Calculated properties

Formula & Space group & Theory & Result \\
\hline
Sc3TiCu4 & P4/mmm & DFT-r2SCAN & occupation n_3d per Sc atom 2.0; normalized first moment of the occupied Sc 3d projected density of states about E$_{F}$ -1.91 eV; occupation n_3d per Ti atom 3.0; normalized first moment of the occupied Ti 3d projected density of states about E$_{F}$ -1.58 eV; occupation n_3d per Cu atom 9.7; normalized first moment of the occupied Cu 3d projected density of states about E$_{F}$ -3.39 eV \\
Ba3Pt8Ga & R3m & DFT-r2SCAN & occupation n_4p per Ga atom 1.8; normalized first moment of the occupied Ga 4p projected density of states about E$_{F}$ -3.69 eV \\
Ag2InGeSe4 & Pmn21 & r2SCAN+rVV10 & occupation n_4d per Ag atom 9.8; normalized first moment of the occupied Ag 4d projected density of states about E$_{F}$ -4.02 eV; occupation n_5s per In atom 1.1; normalized first moment of the occupied In 5s projected density of states about E$_{F}$ -6.44 eV; occupation n_5p per In atom 1.6; occupation n_4s per Ge atom 1.5 \\
tetragonal Ag$_{2}$MnAlTe$_{4}$ (silver manganese aluminum telluride) & No. 82 & r2SCAN+rVV10 & occupation n_4d per Ag atom 9.9; normalized first moment of the occupied Ag 4d projected density of states about E$_{F}$ -3.92 eV; occupation n_3d per Mn atom 5.4; normalized first moment of the occupied Mn 3d projected density of states about E$_{F}$ -3.16 eV; occupation n_3p per Al atom 1.8; occupation n_5s per Te atom 1.8 \\
orthorhombic aluminum orthoarsenate (AlAsO$_{4}$) & No. 63 & DFT-r2SCAN & occupation n_2p per O atom 5.0; mean energy of the filled oxygen 2p states measured from the valence band edge -3.06 eV \\
orthorhombic Pt$_{3}$Sb (platinum antimonide) & No. 65 & DFT-r2SCAN & occupation n_5d per Pt atom 9.0; normalized first moment of the occupied Pt 5d projected density of states about E$_{F}$ -3.55 eV; occupation n_5s per Sb atom 1.7; normalized first moment of the occupied Sb 5s projected density of states about E$_{F}$ -10.33 eV; occupation n_5p per Sb atom 3.0; normalized first moment of the occupied Sb 5p projected density of states about E$_{F}$ -5.80 eV \\
monoclinic K$_{2}$Ba$_{3}$Cu$_{2}$Sb$_{2}$S$_{10}$ & No. 12 & r2SCAN+rVV10 & occupation n_3p per K atom 6.0; mean energy of the filled potassium 3p states measured from the valence band edge -14.14 eV; occupation n_5p per Ba atom 6.0; mean energy of the filled barium 5p states measured from the valence band edge -12.72 eV; occupation n_3d per Cu atom 9.7; mean energy of the filled copper 3d states measured from the valence band edge -1.91 eV \\
BiSb2As & R3m & r2SCAN+rVV10 & occupation n_6s per Bi atom 1.9; normalized first moment of the occupied Bi 6s projected density of states about E$_{F}$ -11.11 eV; occupation n_6p per Bi atom 3.1; normalized first moment of the occupied Bi 6p projected density of states about E$_{F}$ -3.04 eV; occupation n_5s per Sb atom 1.8; normalized first moment of the occupied Sb 5s projected density of states about E$_{F}$ -9.28 eV \\
hexagonal Ca$_{3}$MnAl$_{3}$Si$_{2}$ (calcium manganese aluminum silicide) & No. 189 & DFT-r2SCAN & occupation n_3d per Mn atom 5.6; normalized first moment of the occupied Mn 3d projected density of states about E$_{F}$ -3.06 eV; occupation n_3p per Al atom 2.6; normalized first moment of the occupied Al 3p projected density of states about E$_{F}$ -2.68 eV; occupation n_3p per Si atom 3.6; normalized first moment of the occupied Si 3p projected density of states about E$_{F}$ -2.13 eV \\
tetragonal GaCrAsO$_{6}$ & No. 102 & r2SCAN+U & occupation n_4s per Ga atom 0.5; mean energy of the filled gallium 4s states measured from the valence band edge -6.80 eV; occupation n_4p per Ga atom 0.7; mean energy of the filled gallium 4p states measured from the valence band edge -4.88 eV; occupation n_3d per Cr atom 3.9; mean energy of the filled chromium 3d states measured from the valence band edge -3.29 eV \\
monoclinic C$_{2}$H$_{5}$O$_{3}$Re & No. 14 & r2SCAN+rVV10 & occupation n_2p per O atom 4.6; mean energy of the filled oxygen 2p states measured from the valence band edge -2.00 eV \\
SrSn3I8 & R-3m & r2SCAN+rVV10 & occupation n_5s per Sn atom 2.0; mean energy of the filled tin 5s states measured from the valence band edge -5.35 eV; occupation n_5p per Sn atom 1.7; occupation n_5p per I atom 5.3; mean energy of the filled iodine 5p states measured from the valence band edge -2.00 eV \\
La4PdPt3 & Pmm2 & DFT-r2SCAN & occupation n_5d per La atom 2.1; normalized first moment of the occupied La 5d projected density of states about E$_{F}$ -2.59 eV; occupation n_4f per La atom 0.2; normalized first moment of the occupied La 4f projected density of states about E$_{F}$ -2.49 eV; occupation n_4d per Pd atom 9.2; normalized first moment of the occupied Pd 4d projected density of states about E$_{F}$ -3.34 eV \\
VMnNi4 & C2/m & DFT-r2SCAN & occupation n_3d per V atom 3.9; normalized first moment of the occupied V 3d projected density of states about E$_{F}$ -2.34 eV; occupation n_3d per Mn atom 5.7; normalized first moment of the occupied Mn 3d projected density of states about E$_{F}$ -2.74 eV; occupation n_3d per Ni atom 8.8; normalized first moment of the occupied Ni 3d projected density of states about E$_{F}$ -2.07 eV \\
trigonal cobalt diselenide (CoSe$_{2}$) & No. 164 & r2SCAN+rVV10 & occupation n_3d per Co atom 7.7; normalized first moment of the occupied Co 3d projected density of states about E$_{F}$ -1.71 eV; occupation n_4p per Se atom 4.3; normalized first moment of the occupied Se 4p projected density of states about E$_{F}$ -3.46 eV \\
orthorhombic Rb$_{2}$LiVSe$_{4}$ (rubidium lithium vanadium selenide) & No. 70 & r2SCAN+rVV10 & occupation n_4p per Rb atom 6.0; mean energy of the filled rubidium 4p states measured from the valence band edge -10.40 eV; occupation n_3d per V atom 3.8; mean energy of the filled vanadium 3d states measured from the valence band edge -2.11 eV; occupation n_4p per Se atom 4.8; mean energy of the filled selenium 4p states measured from the valence band edge -1.71 eV \\
trigonal RbCdSnBr$_{6}$ (rubidium cadmium tin bromide) & No. 163 & r2SCAN+rVV10 & occupation n_4p per Rb atom 6.0; mean energy of the filled rubidium 4p states measured from the valence band edge -10.50 eV; occupation n_4d per Cd atom 10; mean energy of the filled cadmium 4d states measured from the valence band edge -8.41 eV; occupation n_5s per Sn atom 1.6; mean energy of the filled tin 5s states measured from the valence band edge -6.24 eV \\
orthorhombic La$_{5}$NiAu$_{2}$ intermetallic & No. 55 & DFT-r2SCAN & occupation n_5d per La atom 2.3; normalized first moment of the occupied La 5d projected density of states about E$_{F}$ -1.53 eV; occupation n_4f per La atom 0.1; normalized first moment of the occupied La 4f projected density of states about E$_{F}$ -1.55 eV; occupation n_3d per Ni atom 8.8; normalized first moment of the occupied Ni 3d projected density of states about E$_{F}$ -2.52 eV \\
triclinic C$_{4}$H$_{10}$CaN$_{8}$O$_{6}$ & No. 2 & r2SCAN+rVV10 & occupation n_1s per H atom 0.4; mean energy of the filled hydrogen 1s states measured from the valence band edge -7.53 eV \\
Ti4CoZn & P4/mmm & DFT-r2SCAN & occupation n_3d per Ti atom 3.0; normalized first moment of the occupied Ti 3d projected density of states about E$_{F}$ -1.43 eV; occupation n_3d per Co atom 7.8; normalized first moment of the occupied Co 3d projected density of states about E$_{F}$ -2.42 eV; occupation n_3d per Zn atom 9.9; normalized first moment of the occupied Zn 3d projected density of states about E$_{F}$ -7.30 eV \\
Si & Cm & DFT-r2SCAN & occupation n_3p per Si atom 2.8; mean energy of the filled silicon 3p states measured from the valence band edge -3.06 eV \\
triclinic C$_{18}$H$_{12}$O$_{4}$S$_{4}$ & No. 2 & r2SCAN+rVV10 & occupation n_2p per C atom 2.7; mean energy of the filled carbon 2p states measured from the valence band edge -5.34 eV; occupation n_1s per H atom 0.7; mean energy of the filled hydrogen 1s states measured from the valence band edge -6.22 eV; occupation n_2p per O atom 4.4; mean energy of the filled oxygen 2p states measured from the valence band edge -4.38 eV \\
orthorhombic CaRu$_{2}$SiC & No. 63 & DFT-r2SCAN & occupation n_4d per Ru atom 7.4; normalized first moment of the occupied Ru 4d projected density of states about E$_{F}$ -2.92 eV; occupation n_3p per Si atom 2.9; normalized first moment of the occupied Si 3p projected density of states about E$_{F}$ -3.48 eV; occupation n_2p per C atom 3.1; normalized first moment of the occupied C 2p projected density of states about E$_{F}$ -4.03 eV \\
tetragonal Rh$_{2}$CuZn intermetallic & No. 123 & DFT-r2SCAN & occupation n_4d per Rh atom 8.6; normalized first moment of the occupied Rh 4d projected density of states about E$_{F}$ -2.19 eV; occupation n_3d per Cu atom 9.6; normalized first moment of the occupied Cu 3d projected density of states about E$_{F}$ -2.76 eV; occupation n_3d per Zn atom 10; normalized first moment of the occupied Zn 3d projected density of states about E$_{F}$ -6.76 eV \\